First-principles data

Crystal  Symmetry  Case  Method  Remark  Result
GaAs  F-43m, cubic  ordered alloy with Mg on 1 of 8 Ga sites, neutral Ga7MgAs8 cell of symmetry F-43m, in shear on (111) along [11-2], other stresses relaxed  RPBE  -  true shear stress (at 21% shear strain) 3.60 GPa; true shear stress (at 24.5% shear strain) 3.91 GPa; true shear stress (at 28% shear strain) 4.09 GPa; true shear stress (at 30.2% shear strain) 4.14 GPa; true shear stress (at 31.5% shear strain) 4.12 GPa; true shear stress (at 33.2% shear strain) 4.03 GPa
redox pair [Fe(C₃H₂O₄)(H₂O)₄]⁺/[Fe(C₃H₂O₄)(H₂O)₄]⁰ (aqueous, n = 1)  -  ligand, in any protonation state: malonate  PBE0-D3(BJ)/SMD//B3LYP-D4 with 12 explicit outer waters  the method's mean absolute error on like measurements is 0.19 V  standard reduction potential vs SHE 0.47 V
interstitial H in a non-crystalline In-Ga-Zn mixed oxide (In:Ga:Zn = 2:1:2 by moles of metal)  -  mean over samples  HISS + transition-state theory with r2SCAN prefactors  a learned potential made the glass; the activation energy is too high, to judge by measurements  log10 of the defect's diffusivity in cm²/s (at 100 °C, Fermi level at the conduction band minimum, with trapping at charge -1) -19.8; log10 of the defect's diffusivity in cm²/s (at 200 °C, Fermi level at the conduction band minimum, with trapping at charge -1) -15.8; log10 of the defect's diffusivity in cm²/s (at 300 °C, Fermi level at the conduction band minimum, with trapping at charge -1) -13.3; log10 of the defect's diffusivity in cm²/s (at 400 °C, Fermi level at the conduction band minimum, with trapping at charge -1) -11.5
Zn replacing Hf near the interface of an amorphous HfO₂ layer on amorphous InGaZn₄O₇  -  1.0 Å into the amorphous HfO2 from interface 1, at a site bonded to 5 O  HSE  one site in one model; a metastable level; this method missed its lab check  transition level above valence band of amorphous InGaZn4O7 (+2/+1) 1.47 eV; transition level below conduction band of amorphous InGaZn4O7 (+2/+1) 1.01 eV; transition level above valence band of amorphous HfO2 (+2/+1) 1.20 eV; transition level below conduction band of amorphous HfO2 (+2/+1) 4.36 eV; transition level above valence band of amorphous InGaZn4O7 (+1/0) 1.20 eV; transition level below conduction band of amorphous InGaZn4O7 (+1/0) 1.27 eV
bare Cu(111)  -  reaction [C2H3O2]* + Hf(MeCp)2Me(OMe) → Me* + [C2H3O2]Hf(MeCp)2(OMe)* (Hf(MeCp)2Me(OMe) = methoxo(methyl)bis(methylcyclopentadienyl)hafnium) at a full inhibitor layer of acetic acid (bound by AcOH → C2H3O2* + ½ H2; 6.7 per nm²), 1.48 nm² cell, gas at 10 Pa  transition-state theory on optB88-vdW//r2SCAN+rVV10  not checked against measurements; a higher saddle may lie on the way; a product has no bond to the surface, and might desorb; an unconfirmed saddle; with estimated vibrations  log10 of the net rate per site in s⁻¹, ignoring competing reactions (150 °C) -24.0; log10 of the net rate per site in s⁻¹, ignoring competing reactions (250 °C) -20.1; log10 of the net rate per site in s⁻¹, ignoring competing reactions (350 °C) -17.4
α-quartz SiO2(0001) with 9.7 geminal silanols per nm², after adsorbing 0.7 HCl per nm²  -  reaction HCl(g) → HCl(surface, split or whole), 1.44 nm² cell  RPBE//r2SCAN+rVV10  not checked against measurements  mean reaction energy (from zero up to this coverage) -0.01 eV
polar orthorhombic (Pca21) Hf0.5Zr0.5O2 with Al on 6.25% of the cation sites, compensating vacancies on 1.56% of the O sites and uncompensated vacancies on 1.56% of the O sites  -  stress-free, one quasi-random Hf15Zr15Al2O62 cell  HSE  not checked against measurements  calculated band gap (counting any defect levels) 2.24 eV
reaction Al(N(CH3)2)(CH3)2* → Al(N(CH3)2)(CH3)* + CH3* on Al-terminated Al3Ta(110)  -  -  RPBE//rev-vdW-DF2  an earlier saddle may be higher; no saddle was found on the path; the top lies below the separated reactants or products  energy of the proposed path's top above the adsorbed reactant -0.10 eV; energy of the proposed path's top relative to the gas-phase reactant -0.79 eV
Σ9 (221)[1-10] symmetric tilt grain boundary in CsCl-type RuAl doped with interstitial fluorine  -  3.75 solute atoms per nm²  r2SCAN + Landauer transport  this method missed its lab check on pure metals' clean boundaries; may not be converged  specific resistance added to the clean boundary's 0.496 fΩ m²; specific resistance 1.35 fΩ m²; mean electron reflection probability 65.0 %; Landauer conductance per area 0.4827 ×10¹⁵ S/m²
gas-phase reaction MoOCl4 + SiH(OSiH3)3 → MoO(Si(OSiH3)3)Cl3 + HCl  -  second reactant: a molecular model of a hydride; surface modeled: silica  transition-state theory with Eckart tunneling on PBE0-D3(BJ)//ωB97X-D3(BJ) (ωB97X-V for some structures)  not checked against measurements  log10 of the rate constant in cm³ molecule⁻¹ s⁻¹ (100 °C, high-pressure limit) -27.9; log10 of the rate constant in cm³ molecule⁻¹ s⁻¹ (200 °C, high-pressure limit) -25.2; log10 of the rate constant in cm³ molecule⁻¹ s⁻¹ (300 °C, high-pressure limit) -23.4; log10 of the rate constant in cm³ molecule⁻¹ s⁻¹ (400 °C, high-pressure limit) -22.1
the reaction Rh(CO)* → Rh* + CO* on Rh(111) precovered with 7.9 O per nm²  -  1.01 nm² cell  harmonic transition-state theory on optB88-vdW//rev-vdW-DF2  the same calculation in rev-vdW-DF2 missed its lab check on clean surfaces' barriers; the layer rearranges into a higher form than its reference, and a lower one may exist; the search may have missed a lower arrangement of the layer  log10 of the forward rate constant in s⁻¹ (200 °C) 4.8; log10 of the forward rate constant in s⁻¹ (300 °C) 6.2; log10 of the forward rate constant in s⁻¹ (400 °C) 7.2; log10 of the backward rate constant in s⁻¹ (300 °C, per site at unit coverages) 6.0
amorphous In-Zn oxide (In:Zn = 1:3)  -  O atom (bonded to 1 In and 3 Zn; 3.05 Å from the defect) (the lower in shift of 2 such) at an O vacancy (charge 0; the missing O was bonded to 1 In and 3 Zn; nearest metals Zn at 1.4 Å, Zn at 1.8 Å, In at 2.0 Å, Zn at 2.5 Å and Zn at 3.1 Å)  r²SCAN  not checked against measurements; a learned potential made the glass; the structure isn't a minimum in HSE06; with the core hole its sign may differ  initial-state O 1s binding-energy shift (relative to its element's mean in the defect-free film) 0.30 eV; initial-state O 1s binding-energy shift (relative to the same atom without the defect) 0.11 eV